DFT results

Al1 Au1 Cu1 Zn1 (space group F-43m)
functional: DFT-r2SCAN
volume: 14.3 Å³/atom

Th2(BO4)(PO4) (space group P21/c)
functional: DFT-r2SCAN
electron mass (along b): 20 m_e
electron mass (at 4° from [101]): 46 m_e